DFT results

crystal	case	functional	remark	Ga 1s binding energy shift in the initial-state approximation, relative to the Ga mean in the pristine film [eV]	defect-induced initial-state shift in the Ga 1s binding energy of the same atom [eV]
InGaZnO$_{4}$ (amorphous)	Ga atom (bonded to 4 O; 2.57 Å from the defect) at an O vacancy (charge +2; the missing O was bonded to 2 In and 1 Ga; nearest metals Ga at 2.1 Å, In at 2.5 Å, In at 2.5 Å, Ga at 2.6 Å and Ga at 3.3 Å)	DFT (r2SCAN)	not checked against measurements; a learned potential made the glass; without the cell's charged background, about 0.2 eV higher per unit of positive charge; with the core hole its sign may differ	0.05	0.22